First-principles data

* ScZrCN (P4/nmm, no. 129): r2SCAN total magnetic moment per atom 0.00 μ_B/atom
* KBe2P2 (I4/mmm): r2SCAN total magnetic moment per atom 0.00 μ_B/atom